DFT results

Formula  Symmetry  Theory  Remark  Result
ReO3  P4/mmm  r2SCAN+rVV10  -  electronic density of states near the Fermi level (within about 0.4 eV) 0.217 states/eV per atom; energy relative to the Pm-3m phase -3.11 meV/atom
ZrTaSi  I4/mmm  PBEsol  doubtful: it relaxed to a cell whose proportions differ from the given one's by over 8%  electronic density of states near the Fermi level (within about 0.4 eV) 0.507 states/eV per atom
Hf3NbSn2  Amm2  PBEsol  doubtful: it relaxed to a cell whose proportions differ from the given one's by over 8%  electronic density of states near the Fermi level (within about 0.4 eV) 0.769 states/eV per atom; Voigt–Reuss–Hill shear modulus 48.98 GPa; aggregate Young's modulus Y (VRH) 130.6 GPa; highest Gamma-point phonon wavenumber of the calculated cell 191.6 1/cm; energy relative to the composition-weighted average of Nb2Sn and Hf2Sn in their I4/mmm forms 25.26 meV/atom; Poisson's ratio (Hill) 0.333
V4Mo3W  Fmmm  PBEsol  -  electronic density of states near the Fermi level (within about 0.4 eV) 0.910 states/eV per atom; Voigt–Reuss–Hill shear modulus 84.53 GPa; aggregate Young's modulus Y (VRH) 227.4 GPa; highest Gamma-point phonon wavenumber of the calculated cell 312.4 1/cm; energy relative to the composition-weighted average of VMo and VW in their Cmmm forms 0.481 meV/atom; Poisson's ratio (Hill) 0.345
Y3HfAl8  P3m1  BEEF-vdW  -  electronic density of states near the Fermi level (within about 0.4 eV) 0.509 states/eV per atom